With r2SCAN, we obtain for MoPt<sub>2</sub>GeSi<sub>2</sub> (Pmc2<sub>1</sub>, orthorhombic) a reflectivity (450 nm) of 46 %, a reflectivity (550 nm) of 46 %, a reflectivity (633 nm) of 47 % and a reflectivity (650 nm) of 47 %.
Calculations on Na<sub>2</sub>BaCaBr<sub>6</sub> (R3, rhombohedral) with r2SCAN+rVV10 yield an electron band mass of 0.38 m0.